DFT results

| formula | space group | system | method | remark | result |
|---|---|---|---|---|---|
| CuGa3AsPTe2 | #24 | - | PET-MAD-S 1.6+D3(BJ) (machine-learned potential) | - | compression modulus 62 GPa |
| TiTaNbMn3 | #139 | - | GGA-PBEsol | - | net magnetization 0.04 Bohr magnetons per atom |
| Ta2V2CN3 | #156 | - | PBEsol+DMFT | - | maximum PM-phase persistent d-shell moment 0.390 μ_B; largest equal-time local magnetic moment of any d shell 1.775 μ_B; m*/m_band 1.286 |
| LuPo | Fm-3m | (110) surface, 13.0 Å film | r²SCAN | - | surface formation energy 0.49 J m-2 |
| Rh8In | #139 | - | GGA-PBEsol | - | compression modulus 256 GPa |
| IrCoNi4Al6 | #107 | neutral Ni on the Al site (next to 6 Al, 2 Co, 2 Ir and 4 Ni), relative to the pure elements, supercell of 24 atoms | LDA | doubtful: it includes the strain energy of another functional's geometry | defect formation energy 1.57 eV |
| CePtBi | F-43m | - | GGA-PBEsol | - | V/N 25.8 A^3/atom |
| YAlCO | #186 | neutral C-site vacancy, 32-site supercell | TASK | - | net μ_spin per cell 0.064 μ_B; largest local spin magnetic moment μ_spin 0.022 μ_B |
| Ba2CuWO6 | #139 | neutral F interstitial, 30-site supercell | GGA-PBEsol | - | mean density of states in a window of roughly ±0.4 eV centred on EF 0.124 states/eV per atom; spin polarization near the Fermi level -71.84 %; net μ_spin per cell 1.995 μ_B; largest local spin magnetic moment μ_spin 0.499 μ_B |
| Zr2Pt2GaSb | #122 | - | GGA-PBEsol | doubtful | effective mass of electrons 0.93 m_e |
| Zr5Fe4Co | #123 | (110) slab, thickness t = 6.6 Å | HSE | - | net magnetization 0.71 Bohr magnetons per atom |
| BaCu2P4 | #70 | (010) slab, thickness t = 5.0 Å | HSE | - | VBM depth below vacuum 3.89 eV |
| Sc3RhAl3Sn2 | #189 | (10-10) slab, thickness t = 6.0 Å | HISS | - | WF 4.01 eV |
| YTe2 | #129 | neutral N interstitial, 24-atom host supercell, Y-rich regime | r²SCAN | doubtful | defect formation energy 3.81 eV |
| Mn6CN2 | #162 | neutral H interstitial, relative to the pure elements, supercell of 27 atoms | MACE-MPA-0 (machine-learned potential) | - | defect formation energy 0.03 eV |
| NiAs-type aluminium arsenide | - | Hf substitutional on Al, sublattice concentration 1/18 | LDA | doubtful: it includes the strain energy of another functional's geometry | ΔE_sub -1.14 eV |
| Ga5Al7 | #12 | (100) slab, thickness t = 13.1 Å | OFR2 | - | WF 4.19 eV |
| Ta3WS6Se2 | #44 | neutral Se-site vacancy, 24-site supercell | optPBE-vdW | - | mean density of states in a window of roughly ±0.4 eV centred on EF 0.360 states/eV per atom |
| ScGa4Al3N8 | #8 | neutral O interstitial, relative to the pure elements, supercell of 32 atoms | MACE-MPA-0 (machine-learned potential) | - | defect formation energy 0.35 eV |
| CoCu3 | #12 | (010) slab, thickness t = 3.7 Å | GGA-PBEsol | - | mean density of states in a window of roughly ±0.2 eV centred on EF 0.760 states/eV per atom; spin polarization near the Fermi level -57.38 %; largest local spin magnetic moment μ_spin 1.775 μ_B |
| Y4BS3 | #65 | - | GGA-PBEsol | - | compression modulus 95 GPa |
| Mn2CoPdNi4 | #47 | - | GGA-PBEsol | - | lattice constant a 3.570 Å; cell length b 3.586 Å; lattice constant c 7.075 Å |
| Pd8AgZn2 | - | (010) film, thickness: approx. 10 Å, indexing: ordered cell, substitution: Ni for outermost Pd | r²SCAN | - | net magnetization 0.15 Bohr magnetons per atom |
| In4Ga3AlSb8 | #6 | Hg substitutional on Ga (site 1 of 3), sublattice concentration 1/6 | AM05 | doubtful: it includes the strain energy of another functional's geometry | ΔE_sub 0.53 eV |
| FrLiZnPo2 | #119 | (100) slab, thickness t = 4.6 Å | HISS | - | calculated E_gap 2.23 eV |
| HfZr6N7 | #12 | neutral N-site vacancy (site 3 of 4), 28-site supercell | HSE12s | - | mean density of states in a window of roughly ±0.4 eV centred on EF 0.284 states/eV per atom |
| SrB2C2 | - | (100) film, about 8 Å thick ({110} on the underlying tetragonal axes), with Al for the outermost B | r²SCAN | - | WF 4.14 eV |
| AlBN2 | Pc | (010) surface, 11.3 Å film | HISS | - | calculated minimum vertical band gap 5.248 eV |
| SnPbCd2Br4I4 | #2 | - | rVV10 | doubtful: it relaxed to a cell whose proportions differ from the given one's by over 8% | formation energy per atom -1.01 eV atom⁻¹ |
| Ti6CSb2 | #225 | (101) slab, thickness t = 19.1 Å | HISS | doubtful: it includes the strain energy of another functional's geometry | surface formation energy 1.43 J m-2 |
| YNi4Ga2Al | #166 | (10-10) slab, thickness t = 5.8 Å | GGA-PBEsol | doubtful | mean density of states in a window of roughly ±0.2 eV centred on EF 0.746 states/eV per atom |
| Hg3CdSeSTe2 | #6 | - | HSE | doubtful: it includes the strain energy of another functional's geometry | mixing enthalpy with respect to R3m Hg3CdSe2Te2 and R3m Hg3CdS2Te2 -0.401 meV atom⁻¹ |